Calculated properties

At the PBEsol level, H<sub>2</sub>MgO<sub>5</sub>Te (No. 15) shows a S-wave velocity of the polycrystalline material of 2.570 km/s and a Debye temperature Θ<sub>D</sub> from the average sound velocity of 373.2 K.
According to r²SCAN+rVV10, Al<sub>3</sub>As<sub>2</sub>P (No. 156) has a S-wave velocity of the polycrystalline material of 3.760 km/s and a Debye temperature Θ<sub>D</sub> from the average sound velocity of 444.6 K.
According to PBEsol, GaLaO<sub>3</sub> (No. 74) has a S-wave velocity of the polycrystalline material of 3.140 km/s and a Debye temperature Θ<sub>D</sub> from the average sound velocity of 461.2 K.
At the PBEsol level, Cd<sub>2</sub>MgSe<sub>4</sub>Zn (No. 38) shows a S-wave velocity of the polycrystalline material of 1.869 km/s and a Debye temperature Θ<sub>D</sub> from the average sound velocity of 210.8 K.
At the PET-OMat-S (machine-learned potential) level, HfN<sub>2</sub>Zr (No. 156) shows a S-wave velocity of the polycrystalline material of 3.581 km/s and a Debye temperature Θ<sub>D</sub> from the average sound velocity of 519.6 K.
According to SevenNet-0+D3(BJ) (machine-learned potential), AlInO<sub>3</sub> (No. 146) has a S-wave velocity of the polycrystalline material of 3.565 km/s and a Debye temperature Θ<sub>D</sub> from the average sound velocity of 540.5 K.
According to r2SCAN, Ga4As3Sb (Pmm2) has a S-wave velocity of the polycrystalline material of 2.860 km/s and a Debye temperature Θ<sub>D</sub> from the average sound velocity of 326.1 K.
At the PBEsol+D3(BJ) level, Al5P3As2 (I-4m2) shows a S-wave velocity of the polycrystalline material of 3.803 km/s and a Debye temperature Θ<sub>D</sub> from the average sound velocity of 455.9 K.
At the PBEsol level, Cu<sub>7</sub>O<sub>4</sub>Tl (No. 12) shows a S-wave velocity of the polycrystalline material of 0.971 km/s and a Debye temperature Θ<sub>D</sub> from the average sound velocity of 136.5 K.
At the PBEsol level, double perovskite Cs2AgInF6 (Fm-3m) (remark: doubtful) shows a S-wave velocity of the polycrystalline material of 1.593 km/s and a Debye temperature Θ<sub>D</sub> from the average sound velocity of 202.9 K.
At the r2SCAN level, fcc Cu shows a S-wave velocity of the polycrystalline material of 2.511 km/s and a Debye temperature Θ<sub>D</sub> from the average sound velocity of 372.6 K. In the lab, it shows a transverse speed of sound of 2.3 km/s (rolled) and a Debye temperature of 343 K (fcc).
According to MACE-MPA-0+D3(BJ) (machine-learned potential), Ga<sub>3</sub>O<sub>6</sub>Sc (No. 155) has a S-wave velocity of the polycrystalline material of 3.750 km/s and a Debye temperature Θ<sub>D</sub> from the average sound velocity of 574.6 K.
At the PBEsol level, CaCdMg<sub>2</sub>O<sub>4</sub> (No. 8) shows a S-wave velocity of the polycrystalline material of 2.721 km/s and a Debye temperature Θ<sub>D</sub> from the average sound velocity of 376.5 K.
At the SevenNet-l3i5+D3(BJ) (machine-learned potential) level, Cu<sub>2</sub>S<sub>3</sub>SeSnZn (No. 5) shows a S-wave velocity of the polycrystalline material of 2.038 km/s and a Debye temperature Θ<sub>D</sub> from the average sound velocity of 250.5 K.
At the r2SCAN level, AlGaInN<sub>3</sub> (No. 8) shows a S-wave velocity of the polycrystalline material of 4.068 km/s and a Debye temperature Θ<sub>D</sub> from the average sound velocity of 584.8 K.
At the GFN1-xTB (tight binding) level, N<sub>4</sub>PbSi<sub>2</sub> (No. 11) shows a S-wave velocity of the polycrystalline material of 2.828 km/s and a Debye temperature Θ<sub>D</sub> from the average sound velocity of 393.4 K.
At the rev-vdW-DF2 level, InN (No. 216) shows a S-wave velocity of the polycrystalline material of 2.722 km/s and a Debye temperature Θ<sub>D</sub> from the average sound velocity of 359.0 K. Measurements on InN (P63mc) find a Debye temperature of 660 K (calorimetric, fit over narrow temperature range, heat capacity Debye fit).
At the LDA level, 4H-Ag (No. 194) (initial space group P63/mmc) shows a S-wave velocity of the polycrystalline material of 1.873 km/s and a Debye temperature Θ<sub>D</sub> from the average sound velocity of 247.9 K. Experiment gives Ag (Fm-3m) a transverse speed of sound of 1610 m/s (298 K). Experiment gives Ag (phase not stated) a Debye temperature of 230 K (1 to 10 K, calorimetric, low-temperature limit).
According to MEAM (force field), CoCu (No. 74) has a S-wave velocity of the polycrystalline material of 2.846 km/s and a Debye temperature Θ<sub>D</sub> from the average sound velocity of 419.1 K.
At the PBEsol level, open-framework Si (Si24) shows a S-wave velocity of the polycrystalline material of 4.638 km/s and a Debye temperature Θ<sub>D</sub> from the average sound velocity of 551.3 K. In experiments on Si (3-layer polytype, Fd-3m), the Debye temperature is 625 K (calorimetric, fitted where Cm = half of 3R). In experiments on Si (Fd-3m), the transverse speed of sound is 5.34 km/s.
According to PBEsol, Al<sub>2</sub>AsSb (No. 156) has a S-wave velocity of the polycrystalline material of 2.826 km/s and a Debye temperature Θ<sub>D</sub> from the average sound velocity of 316.2 K.
According to Stillinger-Weber (force field), Zn4Te2SSe (C2) (C2 order) has a S-wave velocity of the polycrystalline material of 2.507 km/s and a Debye temperature Θ<sub>D</sub> from the average sound velocity of 286.3 K.
According to PBE, Ga3P2As (P3m1) has a S-wave velocity of the polycrystalline material of 3.285 km/s and a Debye temperature Θ<sub>D</sub> from the average sound velocity of 387.8 K.
According to GFN1-xTB (tight binding), N<sub>8</sub>Si<sub>5</sub>Zr (No. 6) has a S-wave velocity of the polycrystalline material of 3.931 km/s and a Debye temperature Θ<sub>D</sub> from the average sound velocity of 574.3 K.